{"compound": "indium monophosphide (InP)", "space_group": "F-43m", "system": "P-site S in the core of the 90° P-core Shockley partial, Burgers vector 1/6⟨112⟩, line along ⟨110⟩, glide plane (111), core structure: glide set, with the double-period reconstruction, one defect per 16.7 Å of line", "method": "r2SCAN", "remark": "this method missed its lab check in Si; includes the potential of a charged line, which depends on the cell", "Eb to the dislocation (Eb > 0 attractive), EF − E_VBM = 0.49 eV [eV]": 0.00, "Eb to the dislocation (Eb > 0 attractive), EF − E_VBM = 1.03 eV [eV]": 1.00}
{"compound": "elemental silicon (Si)", "space_group": "Fd-3m", "system": "positive (interstitial-type) Frank partial with an Mn interstitial, Burgers vector 1/3⟨111⟩, line along ⟨110⟩, fault plane (111), core structure: 5/7 ring, with every atom fourfold, one defect per 15.4 Å of line", "method": "HSE06 on r²SCAN geometries", "remark": "the same calculation in r2SCAN missed its lab check", "Eb to the dislocation (Eb > 0 attractive), EF − E_VBM = 0.19 eV [eV]": 0.55, "Eb to the dislocation (Eb > 0 attractive), EF − E_VBM = 0.8 eV [eV]": 0.82}
{"compound": "SiC", "space_group": "F-43m", "system": "interstitial N at the Si core of the Lomer edge dislocation, Burgers vector 1/2⟨110⟩, line along ⟨110⟩, glide plane (001), core structure: 5/7 ring, one defect per 12.3 Å of line", "method": "HSE06 on r²SCAN geometries", "remark": "the same calculation in r2SCAN missed its lab check in Si; may be much too strong, as the cell's other dislocations add to the shear; the crystal between the cell's cores is strongly sheared", "Eb to the dislocation (Eb > 0 attractive), EF − E_VBM = 0.34 eV [eV]": 4.36, "Eb to the dislocation (Eb > 0 attractive), EF − E_VBM = 2.18 eV [eV]": 4.34}
{"compound": "gallium monoarsenide (GaAs)", "space_group": "F-43m", "system": "interstitial oxygen at the 90° Shockley partial with an gallium core, Burgers vector 1/6⟨112⟩, line along ⟨110⟩, glide plane (111), core structure: glide set, with the double-period reconstruction, one defect per 16.0 Å of line", "method": "dielectric-dependent r²SCAN hybrid on r²SCAN geometries", "remark": "the same calculation in r2SCAN missed its lab check in Si; includes the potential of a charged line, which depends on the cell", "defect–dislocation binding energy at midgap EF, q = +2 at the core and q = 0 in the bulk, positive for attraction [eV]": 1.55}